TiRh3 (R-3m, #166) was studied in PBEsol+DMFT, where its largest lasting moment of a d shell in the paramagnet equals 0.066 μB, its largest instantaneous moment of a d shell equals 1.556 μB and its mass enhancement of the quasiparticles equals 1.143.

WRu2Ni (P4/mmm, #123) was studied in PBEsol+DMFT, where its largest lasting moment of a d shell in the paramagnet equals 0.099 μB, its largest instantaneous moment of a d shell equals 1.528 μB and its mass enhancement of the quasiparticles equals 1.212.

TaNbCN (Pmma, #51) was studied in PBEsol+DMFT, where its largest lasting moment of a d shell in the paramagnet equals 0.058 μB, its largest instantaneous moment of a d shell equals 1.639 μB and its mass enhancement of the quasiparticles equals 1.039.

Within PBEsol+DMFT, MnAlF5 (Immm) is found to have a largest lasting moment of a d shell in the paramagnet of 4.926 μB and a largest instantaneous moment of a d shell of 4.933 μB.

Within PBEsol+DMFT, Ni2PtFe (P4/mmm, #123) is found to have a largest lasting moment of a d shell in the paramagnet of 2.699 μB and a largest instantaneous moment of a d shell of 2.880 μB.

Within PBEsol+DMFT, TiAl2Si (I-4m2, #119) is found to have a largest lasting moment of a d shell in the paramagnet of 0.054 μB, a largest instantaneous moment of a d shell of 1.651 μB and a mass enhancement of the quasiparticles of 1.115.

Within PBEsol+DMFT, copper(III) fluoride (C2/m, #12) (-0.8% biaxial strain in the (001) plane) is found to have a largest lasting moment of a d shell in the paramagnet of 1.794 μB and a largest instantaneous moment of a d shell of 1.842 μB.

V2MoWO10 (P-4, #81) was studied in PBEsol+DMFT (remark: not the ground state), where its largest lasting moment of a d shell in the paramagnet equals 0.963 μB and its largest instantaneous moment of a d shell equals 1.607 μB.

Within PBEsol+DMFT, Ti4GePN2 (P-6m2, #187) is found to have a largest lasting moment of a d shell in the paramagnet of 0.092 μB, a largest instantaneous moment of a d shell of 1.554 μB and a mass enhancement of the quasiparticles of 1.161.

AuMnSb (P4/nmm, #129) was studied in PBEsol+DMFT (remark: not the ground state), where its largest lasting moment of a d shell in the paramagnet equals 3.327 μB and its largest instantaneous moment of a d shell equals 3.498 μB.

Within PBEsol+DMFT, Mn2OSe (I-42d, #122) (on the lattice of Zn2OSe) is found to have a largest lasting moment of a d shell in the paramagnet of 4.751 μB and a largest instantaneous moment of a d shell of 4.777 μB.

YRhGe3 (I4mm, #107) was studied in PBEsol+DMFT, where its largest lasting moment of a d shell in the paramagnet equals 0.036 μB, its largest instantaneous moment of a d shell equals 1.160 μB and its mass enhancement of the quasiparticles equals 1.020.

α-cobalt (P6_3/mmc, #194) (+3% shear strain between [1-100] and [0001]) was studied in PBEsol+DMFT, where its largest lasting moment of a d shell in the paramagnet equals 0.637 μB, its largest instantaneous moment of a d shell equals 1.581 μB and its mass enhancement of the quasiparticles equals 1.988.

Ti2Ge (I4/mmm) was studied in PBEsol+DMFT, where its largest lasting moment of a d shell in the paramagnet equals 0.096 μB, its largest instantaneous moment of a d shell equals 1.647 μB and its mass enhancement of the quasiparticles equals 1.180.

Within PBEsol+DMFT, Zr2Mo2CN3 (Cmmm) (on the lattice of Zr2Nb2CN3) is found to have a largest lasting moment of a d shell in the paramagnet of 0.248 μB, a largest instantaneous moment of a d shell of 1.733 μB and a mass enhancement of the quasiparticles of 1.211.

Within PBEsol+DMFT, CaCoAuGe2 (F222) is found to have a largest lasting moment of a d shell in the paramagnet of 0.786 μB, a largest instantaneous moment of a d shell of 1.530 μB and a mass enhancement of the quasiparticles of 2.316.